Calculations on a free-standing (100) slab of polar orthorhombic (Pca21) HfO₂ with 2 cation layers (polar axis [001], F-substituted surfaces, 2 O per 25 Å² on each face exchanged for 2 F apiece) with HSE06 on r²SCAN+rVV10 geometries (remark: not checked against measurements; rough, as the bare film leaves this phase) yield an energy change from the bare film (per O replaced by 2 F, taking up HF and giving off H2O, negative if favorable) of -1.872 eV.

Calculations on a free-standing (001) slab of polar orthorhombic (Pca21) Hf₀.₅Zr₀.₅O₂ with 6 cation layers (polar c axis, alternating Hf and Zr planes, 1×2 supercell, 3 OH⁻ adsorbed on the positive surface and 3 H⁺ on the negative surface per 53 Å² cell) with LDA on r²SCAN+rVV10 geometries (remark: not checked against measurements; includes the effect of the field from its faces' net charge; rough, as the bare film leaves this phase) yield an energy change from the bare film (per pair of charges put on the faces, taking up H2O, negative if favorable) of -2.402 eV.

Calculations on a free-standing (001) film of 8 cation layers cut from polar orthorhombic (Pca21) ZrO2 (polar axis c, with 2 × (O replaced by 2 F) on each face per 27 Å² cell, faces named by its polarization as cut) with PBEsol on r²SCAN+rVV10 geometries (remark: not checked against measurements; the film left that phase as it relaxed, and what it became depends on the search; rough, as the bare film leaves this phase) yield an energy change from the bare film (per O replaced by 2 F, taking up HF and giving off H2O, negative if favorable) of -2.408 eV.